First-principles data

Compound	Symmetry	System	Functional	Remark	Result
YZn2Ga2	I4/mmm	(100) surface plane, 12.1 Å thin film	PBEsol	-	density of states within about 0.2 eV of the Fermi level 0.374 states/eV per atom
B6N3P2As	P3m1	neutral As vacancy defect, 48 atoms per supercell	PBEsol	-	density of states within about 0.4 eV of the Fermi level 0.102 states/eV per atom
Ni4ZnAl	C2/m	(100) surface plane, 15.3 Å thin film	HISS	doubtful: it includes the strain energy of another functional's geometry	surface energy 2.03 J/m²
NbS	P3m1	Li substituting for Nb, 1 in 18	PBEsol	-	density of states within about 0.4 eV of the Fermi level 0.540 states/eV per atom
U2Co2Al	P4/mbm	Fe substituting for Co, 1 in 12	r2SCAN	-	density of states within about 0.4 eV of the Fermi level 1.761 states/eV per atom
RbCrCl3	P-1	-	WC	not the ground state	largest spin moment on one atom 3.828 μB
Pb2FeNbO6	Amm2	neutral Pb vacancy defect, 30 atoms per supercell	r2SCAN-L	not the ground state	density of states within about 0.4 eV of the Fermi level 0.134 states/eV per atom; spin polarisation near the Fermi level -1.51 %; net spin moment of the cell 11.93 μB; largest spin moment on one atom 3.457 μB
CsCo3O6	C2/m	(010) surface, 8.4 Å film	HSE06	-	calculated band gap 1.87 eV
FrKCl2	R-3m	Ba on the K site, 1 out of 7	DD-RSH-CAM	doubtful	net spin moment of the cell 1 μB
TiGe2	-	(0001) film, about 11 Å thick	PBEsol	-	density of states within about 0.2 eV of the Fermi level 0.604 states/eV per atom
ScAu2AgGa2	P-3m1	(11-20) surface plane, 6.7 Å thin film	r2SCAN	-	mean distance to the nearest neighbour 2.695 Å; distance between the film's outermost nuclei 4.838 Å; shortest distance between two atoms 2.582 Å
TaRh6Pt5	Cmmm	-	r2SCAN	-	lattice constant a 3.894 Å; lattice constant b 11.64 Å; lattice constant c 7.737 Å